Calculated properties

Mn2FeGe (space group Ama2), (100) surface, 6.2 Å film; PET-OMat-S (machine-learned potential); E_surf: 1.6 J/m²